A surface Al atom (bonded to 3 N, and to Cl of the adsorbate; 0.1 Å below the adsorbate-free surface's top heavy atom; one of 2 alike) beside intact adsorbed Si2Cl6 on pristine AlN(10-10) (surface coverage 1.08 nm⁻²) was studied in HSE06 ΔSCF on r2SCAN+rVV10 geometries (remark: its lab check passed, but had no case like this; its calibration, in a metal, may not carry over; at best metastable, as a reacted form is lower), where its Al 2p3/2 binding energy (referenced to the vacuum level of the adsorbate-free surface, calibrated to one measured line) equals 78.17 eV.
Within HSE06 ΔSCF on r2SCAN+rVV10 geometries, a surface Al atom (bonded to 6 O; 0.7 Å below the adsorbate-free surface's top heavy atom) beside reacted SiMe2Cl2 (split into C2H6ClSi (on O) and Cl (on Al)) on clean (0001) face of Al2O3 in the alpha phase (surface coverage 0.73 nm⁻²) (remark: its lab check passed, but had no case like this; its calibration, in a metal, may not carry over; other products may be lower) is found to have an Al 2p3/2 binding energy (referenced to the vacuum level of the adsorbate-free surface, calibrated to one measured line) of 78.65 eV.
A surface Al atom (bonded to 9 Al, and to O and N of the adsorbate; 0.2 Å above the adsorbate-free surface's top heavy atom) beside intact adsorbed NO on bare Al(111) (coverage 0.91 per nm²) was studied in r2SCAN ΔSCF on r2SCAN+rVV10 geometries (remark: its lab check passed, but had no case like this; at best metastable, as a reacted form is lower), where its Al 2p3/2 BE (vs. E_F, one-point calibration to experiment) equals 72.91 eV, its Al 2p3/2 relative binding energy (substrate line set to zero) equals 0.26 eV, its Al 2p3/2 core-level shift excluding final-state screening, relative to the same line of the substrate equals -0.02 eV and its relaxation contribution to the Al 2p3/2 chemical shift with respect to the substrate peak equals 0.28 eV.